First-principles data

## AlNiCo$_{2}$NbTi (space group C2/m)
DFT (r2SCAN) results
remark: doubtful: the cell and its end members may not have kept one structure
mixing energy relative to Ti$_{2}$Co$_{2}$NiAl and Nb$_{2}$Co$_{2}$NiAl in the Cmmm structure: 29.53 meV atom⁻¹

## TiNb3Co4Ni2Al2 (space group Cm)
SevenNet-l3i5 (machine-learned potential) results
remark: doubtful: the cell and its end members may not have kept one structure
mixing energy relative to Ti$_{2}$Co$_{2}$NiAl and Nb$_{2}$Co$_{2}$NiAl in the Cmmm structure: 8.838 meV atom⁻¹